cubic Ba₂NiNbO₆ (Fm3̄m) / r²SCAN / magnetic moment: 0.10 μB per atom
BaUO4 (R-3m) / r2SCAN+rVV10 / magnetic moment: 0.00 μB per atom